Simulation summary

At the r2SCAN-D4//ωB97X-D3(BJ) level, the gas-phase dissociative ionization e⁻ + SiBr(NMe2) → Si(NMe2) + Br⁺ + 2 e⁻ (remark: not checked against measurements) shows a thermochemical threshold at 0 K of 15.61 eV.
According to ωB97M-V//ωB97X-D3(BJ), the gas-phase dissociative ionization e⁻ + WO2Me2 → WO2Me + CH3⁺ + 2 e⁻ (remark: not checked against measurements) has a thermochemical threshold at 0 K of 13.28 eV.